{"compound": "Pb2HfTiO6", "space_group": "Amm2", "method": "B3LYP", "computed band gap [eV]": 3.89}